Calculations on Ti₆Ga₂O [Fm3̄m, No. 225] with PBEsol yield a G_Hill of 50.38 GPa, a Young's modulus E in the Hill approximation of 135.8 GPa, an elastic constant C11 of 174.3 GPa, an elastic constant C12 of 135.6 GPa, an elastic constant C44 of 93.45 GPa and an isotropic Poisson ratio (VRH) of 0.348. Calculations on TiMo₂ [I4/mmm, No. 139] with MACE-MPA-0 (machine-learned potential) yield a G_Hill of 76.71 GPa, a Young's modulus E in the Hill approximation of 206.6 GPa, an elastic constant C11 of 395.2 GPa, an elastic constant C12 of 114.3 GPa, an elastic constant C13 of 150.5 GPa and an elastic constant C33 of 397.7 GPa. Calculations on CsRbIn₂As₂O [Cm, No. 8] with PBEsol yield a G_Hill of 16.85 GPa, a Young's modulus E in the Hill approximation of 41.78 GPa, a mixing enthalpy with respect to C2/m Cs₂In₂As₂O and C2/m Rb₂In₂As₂O of 1.772 meV atom⁻¹, an isotropic Poisson ratio (VRH) of 0.240, a speed of sound (longitudinal, polycrystalline) of 3.089 km/s and a transverse sound velocity vt of the polycrystalline aggregate of 1.807 km/s. With PBEsol, we obtain for Ru₃Ga [P6₃/mmc, No. 194] (remark: doubtful: the cell is unstable against strain in DFT) a G_Hill of 26.03 GPa, a Young's modulus E in the Hill approximation of 75.70 GPa, an elastic constant C11 of 307.6 GPa, an elastic constant C12 of 295.7 GPa, an elastic constant C13 of 206.1 GPa and an elastic constant C33 of 432.6 GPa. Calculations on Hg₃Zn₂SeTe₄ [Imm2, No. 44] with PET-OMAD-S (machine-learned potential) yield a G_Hill of 16.08 GPa, a Young's modulus E in the Hill approximation of 43.19 GPa, an isotropic Poisson ratio (VRH) of 0.343, a speed of sound (longitudinal, polycrystalline) of 3.064 km/s, a transverse sound velocity vt of the polycrystalline aggregate of 1.497 km/s and a Debye temperature from elastic constants of 160.1 K. With PET-OMAD-S (machine-learned potential), we obtain for CaAuBi₂ [I4/mmm, No. 139] a G_Hill of 11.79 GPa, a Young's modulus E in the Hill approximation of 32.90 GPa, an elastic constant C11 of 74.39 GPa, an elastic constant C12 of 41.00 GPa, an elastic constant C13 of 45.17 GPa and an elastic constant C33 of 63.05 GPa. Calculations on BaSr2SnO [P4/mmm] with r²SCAN yield a G_Hill of 34.46 GPa, a Young's modulus E in the Hill approximation of 82.60 GPa, a mixing enthalpy with respect to Pm3̄m Ba₃SnO and Pm3̄m Sr₃SnO of 26.30 meV atom⁻¹, an isotropic Poisson ratio (VRH) of 0.198, a speed of sound (longitudinal, polycrystalline) of 4.245 km/s and a transverse sound velocity vt of the polycrystalline aggregate of 2.604 km/s. Calculations on Ti3Pd4 [I4/mmm] with MEAM (force field) (remark: doubtful: the cell is unstable against strain in DFT) yield a G_Hill of 51.71 GPa, a Young's modulus E in the Hill approximation of 139.9 GPa, an elastic constant C11 of 177.8 GPa, an elastic constant C12 of 146.8 GPa, an elastic constant C13 of 136.1 GPa and an elastic constant C33 of 235.0 GPa. With PET-OMat-S (machine-learned potential), we obtain for AlB₇Sb₈ [Imm2, No. 44] a G_Hill of 44.89 GPa, a Young's modulus E in the Hill approximation of 112.8 GPa, a highest phonon frequency at q = 0 for the cell used in the calculation of 608.6 cm-1, a mixing enthalpy with respect to P42/mnm AlSb and P42/mnm BSb of 95.64 meV atom⁻¹, an isotropic Poisson ratio (VRH) of 0.256 and an empirical-model Hv of 6.778 GPa. With SevenNet-l3i5 (machine-learned potential), we obtain for Zr₂Co₂Au [P4/mbm, No. 127] a G_Hill of 39.68 GPa, a Young's modulus E in the Hill approximation of 109.2 GPa, an elastic constant C11 of 189.3 GPa, an elastic constant C12 of 130.6 GPa, an elastic constant C13 of 121.7 GPa and an elastic constant C33 of 191.2 GPa. Calculations on half-Heusler LiMgBi with r²SCAN yield a G_Hill of 25.32 GPa, a Young's modulus E in the Hill approximation of 61.14 GPa, an elastic constant C11 of 62.91 GPa, an elastic constant C12 of 20.78 GPa, an elastic constant C44 of 28.63 GPa and an isotropic Poisson ratio (VRH) of 0.207. With r²SCAN, we obtain for Pb₃GeO₈ [P2, No. 3] a G_Hill of 53.49 GPa, a Young's modulus E in the Hill approximation of 143.8 GPa, a mixing enthalpy with respect to Pbcn PbO₂ and Pbcn GeO₂ of 42.12 meV atom⁻¹, an isotropic Poisson ratio (VRH) of 0.344, a speed of sound (longitudinal, polycrystalline) of 4.982 km/s and a transverse sound velocity vt of the polycrystalline aggregate of 2.430 km/s. Calculations on CsAu2P [Cmcm] with MACE-MPA-0+D3(BJ) (machine-learned potential) yield a G_Hill of 9.60 GPa, a Young's modulus E in the Hill approximation of 25.86 GPa, an isotropic Poisson ratio (VRH) of 0.347, a speed of sound (longitudinal, polycrystalline) of 2.360 km/s, a transverse sound velocity vt of the polycrystalline aggregate of 1.142 km/s and a Debye temperature from elastic constants of 121.0 K. With PET-OMat-S (machine-learned potential), we obtain for InGaAl₂S₆ [R3, No. 146] a G_Hill of 36.50 GPa, a Young's modulus E in the Hill approximation of 95.69 GPa, a highest phonon frequency at q = 0 for the cell used in the calculation of 359.4 cm-1, a mixing enthalpy with respect to R3c InAlS₃ and R3c GaAlS₃ of 3.983 meV atom⁻¹, an isotropic Poisson ratio (VRH) of 0.311 and a speed of sound (longitudinal, polycrystalline) of 5.947 km/s. Calculations on AlGaPAs [I4̄m2, No. 119] with MACE-MPA-0 (machine-learned potential) yield a G_Hill of 42.01 GPa, a Young's modulus E in the Hill approximation of 108.8 GPa, an isotropic Poisson ratio (VRH) of 0.295, a speed of sound (longitudinal, polycrystalline) of 5.502 km/s, a transverse sound velocity vt of the polycrystalline aggregate of 2.964 km/s and a Debye temperature from elastic constants of 378.8 K. With PBEsol, we obtain for RbHgBiBr₆ [P312, No. 149] a G_Hill of 3.66 GPa, a Young's modulus E in the Hill approximation of 9.86 GPa, an elastic constant C11 of 23.29 GPa, an elastic constant C12 of 13.77 GPa and an elastic constant C13 of 8.39 GPa.